{"compound": "Cr2NbSi", "space_group": "Ama2", "method": "GGA-PBEsol", "electronic DOS in a window of about ±0.2 eV centered on the Fermi energy [states/eV per atom]": 0.665, "Hill shear modulus [GPa]": 125.7, "Young's modulus E in the Hill approximation [GPa]": 319.3, "Voigt-Reuss-Hill Poisson ratio ν_VRH": 0.270, "longitudinal sound velocity vl (polycrystalline) [km s⁻¹]": 7.415, "transverse sound velocity vt of the polycrystalline aggregate [km s⁻¹]": 4.163}
{"compound": "CuNi2Ta", "space_group": "I4/mmm", "method": "r2SCAN-L", "electronic DOS in a window of about ±0.2 eV centered on the Fermi energy [states/eV per atom]": 0.856, "average electron speed at the Fermi level [10⁵ m/s]": 1.671}
{"compound": "Zr2FeZn", "space_group": "P4/mmm", "method": "PBEsol+SOC", "electronic DOS in a window of about ±0.2 eV centered on the Fermi energy [states/eV per atom]": 0.690, "max. atomic spin moment ms [μB]": 0.838, "highest atom-resolved orbital moment mL in absolute value [μB]": 0.023}
{"compound": "Li3Zn", "space_group": "Pm-3m", "method": "MS2", "electronic DOS in a window of about ±0.2 eV centered on the Fermi energy [states/eV per atom]": 0.389, "average electron speed at the Fermi level [10⁵ m/s]": 7.985}
{"compound": "La2CoSn", "space_group": "R3m", "method": "optB88-vdW", "electronic DOS in a window of about ±0.2 eV centered on the Fermi energy [states/eV per atom]": 0.968, "average electron speed at the Fermi level [10⁵ m/s]": 2.237}
{"compound": "NbTaSi", "space_group": "Fmmm", "method": "WC", "electronic DOS in a window of about ±0.2 eV centered on the Fermi energy [states/eV per atom]": 0.638}
{"compound": "PtTi2S2Se4", "space_group": "P3m1", "method": "rVV10", "electronic DOS in a window of about ±0.2 eV centered on the Fermi energy [states/eV per atom]": 0.293, "Hill shear modulus [GPa]": 24.95, "Young's modulus E in the Hill approximation [GPa]": 62.50, "elastic constant C11 [GPa]": 124.5, "elastic constant C12 [GPa]": 35.54, "elastic constant C13 [GPa]": 20.24}
{"compound": "Pt2S2SeTe", "space_group": "Pm", "system": "+2.25% shear strain between [010] and [100]", "method": "rVV10", "electronic DOS in a window of about ±0.2 eV centered on the Fermi energy [states/eV per atom]": 0.244, "strain-induced change in total energy [meV/atom]": 1.037, "shear stress σs [GPa]": 0.691}
{"compound": "Al3Rh2Ti", "space_group": "P4/mmm", "system": "biaxial ε∥ = -0.75%, (001) plane", "method": "HISS", "electronic DOS in a window of about ±0.2 eV centered on the Fermi energy [states/eV per atom]": 0.283, "strain-induced change in total energy [meV/atom]": 1.624, "half-trace of the in-plane stress tensor (compression negative) [GPa]": -2.292}
{"compound": "HfTeSe", "space_group": "C2/m", "method": "optB88-vdW", "electronic DOS in a window of about ±0.2 eV centered on the Fermi energy [states/eV per atom]": 0.078}
{"compound": "Nb2W2CN3", "space_group": "P3m1", "method": "r²SCAN", "electronic DOS in a window of about ±0.2 eV centered on the Fermi energy [states/eV per atom]": 0.255}
{"compound": "WZrHf2N4", "space_group": "Pmm2", "method": "HSE", "electronic DOS in a window of about ±0.2 eV centered on the Fermi energy [states/eV per atom]": 0.254}
{"compound": "VB2", "space_group": "R-3m", "method": "LDA", "electronic DOS in a window of about ±0.2 eV centered on the Fermi energy [states/eV per atom]": 0.487, "average electron speed at the Fermi level [10⁵ m/s]": 4.304}
{"compound": "W3Ti2C5", "space_group": "Amm2", "method": "r²SCAN", "electronic DOS in a window of about ±0.2 eV centered on the Fermi energy [states/eV per atom]": 0.646}
{"compound": "L10 IrV", "space_group": "P4/mmm", "system": "biaxial ε∥ = +1%, (100) plane", "method": "OFR2", "electronic DOS in a window of about ±0.2 eV centered on the Fermi energy [states/eV per atom]": 1.094, "average electron speed at the Fermi level [10⁵ m/s]": 4.419, "strain-induced change in total energy [meV/atom]": 4.642, "half-trace of the in-plane stress tensor (compression negative) [GPa]": 5.679}
{"compound": "SnPdScMg", "space_group": "F-43m", "method": "r2SCAN+rVV10", "electronic DOS in a window of about ±0.2 eV centered on the Fermi energy [states/eV per atom]": 0.376}